Computed values

L12 trinickel silicide, Re replacing Si (Re_Si), 25% Re doping by rev-vdW-DF2 => DOS within ~0.4 eV of EF 0.789 states/eV per atom
Y2Mo2O7 (space group Fd-3m) by SOGGA => DOS within ~0.4 eV of EF 0.307 states/eV per atom, spin polarization P close to the Fermi level 85.66 %, largest local magnetic moment (spin contribution) 1.691 μB
Pt3Al (space group P4/mbm), Bi substituting for Pt (site 3 of 3), 1 in 24 by PBEsol => DOS within ~0.4 eV of EF 0.427 states/eV per atom
SrCo2Al9 (space group P6/mmm) by AM05 => DOS within ~0.4 eV of EF 0.212 states/eV per atom
PdPtNi3GeSi3 (space group Pm, #6) by LAK => DOS within ~0.4 eV of EF 0.355 states/eV per atom
Sr3Zr2RuO9 (space group P4/mmm, #123), Y replacing Sr (Y_Sr) (site 1 of 2), substituted fraction x = 1/6 by PBEsol => DOS within ~0.4 eV of EF 0.181 states/eV per atom, spin polarization P close to the Fermi level -26.76 %, largest local magnetic moment (spin contribution) 0.939 μB
MnSe (space group P4/nmm), Bi substituting for Mn, 1 in 16 by LDA => DOS within ~0.4 eV of EF 0.135 states/eV per atom, spin polarization P close to the Fermi level -55.25 %, total magnetic moment per cell 4.004 μB, largest local magnetic moment (spin contribution) 4.185 μB
HfTiIr4Zn2 (space group P4/mmm, #123), vanadium replacing Ti, substituted fraction x = 1/4 by r2SCAN+rVV10 => DOS within ~0.4 eV of EF 0.367 states/eV per atom
ZrPtSe2Te2 (space group P3m1, #156), neutral Te vacancy (V_Te) (site 4 of 4), supercell of 36 atoms by rev-vdW-DF2 (remark: doubtful) => DOS within ~0.4 eV of EF 0.322 states/eV per atom
Ti2Pt2S3Se5 (space group Pm, #6), As replacing S (As_S) (site 3 of 3), substituted fraction x = 1/6 by OFR2 => DOS within ~0.4 eV of EF 0.363 states/eV per atom
W2Ir5Pt (space group Amm2), Rh substituting for Ir (site 2 of 3), 1 in 20 by OFR2 => DOS within ~0.4 eV of EF 0.678 states/eV per atom
TiAu4 (space group I4/m), Hf substituting for Au, 25% Hf by mBEEF => DOS within ~0.4 eV of EF 0.704 states/eV per atom
Nb5S2 (space group P-1), neutral Nb vacancy (4-fold site), 28-atom cell by HSE06 => DOS within ~0.4 eV of EF 0.532 states/eV per atom
Zr5In2Sn (space group I4/mcm), Pb substituting for In, 1 in 8 by HSE06 => DOS within ~0.4 eV of EF 0.796 states/eV per atom
BaInO3 (space group Pm-3m, #221) by HSE06 => DOS within ~0.4 eV of EF 0.566 states/eV per atom
Sr2Au4InGa3 (space group P-4m2, #115), neutral Au interstitial (Au_i), supercell of 30 atoms by WC => DOS within ~0.4 eV of EF 0.406 states/eV per atom